{"formula": "clean NiAl (110) facet", "case": "reaction Ru(EtCp)2 → C14H17Ru* + H* (by C-H scission; Ru(EtCp)2 = bis(ethylcyclopentadienyl)ruthenium) at a full inhibitor layer of butanethiol (bound by BuSH → C4H9S* + ½ H2; 6.5 per nm²), less one molecule per cell,, surface cell area 0.92 nm²", "xc": "r2SCAN+rVV10", "remark": "not checked against measurements; a higher saddle may lie on the way; a lower path may exist; the reference layer relaxed to a lower form", "transition-state energy relative to the separated reactants [eV]": 3.10, "activation barrier from the adsorbed state [eV]": 3.86, "inhibitor-induced shift in transition-state energy (inhibited minus uninhibited surface, each at its best site) [eV]": 3.26}
{"formula": "amorphous SiO2 surface bearing 4.1 OH groups per nm²", "case": "reaction C10H23OSi* + H* → C10H24OSi at a full inhibitor layer of (dimethylamino)dimethyl(octyl)silane (bound by SiMe2(nOct)(NMe2) + H* → SiC10H23* + C2H7N; 2.8 per nm²), surface cell area 1.45 nm²", "xc": "r2SCAN+rVV10", "remark": "this method missed its lab check on layers' densities and losses; a higher saddle may lie on the way; an unconfirmed saddle; one patch of a glass that a learned potential made; the slab has a lower form", "activation energy barrier [eV]": 1.78}
{"formula": "clean W(110)", "case": "tricarbonyl(cycloheptatriene)molybdenum adsorbed on a full inhibitor layer of aniline (bound by aniline → C6H6N* + ½ H2; 2.7 per nm²), less one molecule per cell,, lateral cell area 1.48 nm², under 10 Pa of gas", "xc": "transition-state theory on r2SCAN+rVV10", "remark": "not checked against measurements; with estimated vibrations", "log10 of the equilibrium fractional coverage by the intact molecule at 250 °C, ignoring reactions": -1.6}
{"formula": "amorphous InGaZnO4 with 6.9 OH per nm²", "case": "MoOCl4 adsorbed, 1.16 nm² cell", "xc": "rev-vdW-DF2//r2SCAN+rVV10", "remark": "not checked against measurements; includes a rearrangement of the surface; one patch of a glass that a learned potential made; the adsorbed molecule has a nearly broken bond; the slab has a lower form", "energy of molecular adsorption, with negative values meaning bound [eV]": -2.19}